HSE06 on r2SCAN geometries gives As_Si at the extrinsic Frank partial in cubic Si in Fd$\bar{3}$m (Burgers vector 1/3⟨111⟩, line along ⟨110⟩, fault plane (111), core structure: 5/7 ring, with every atom fourfold, one defect per 15.4 Å of line) (remark: not checked against measurements) a most stable charge state (at the core, Fermi level at mid-gap) of 1 e and a most stable charge state (in the bulk, Fermi level at mid-gap) of 1 e.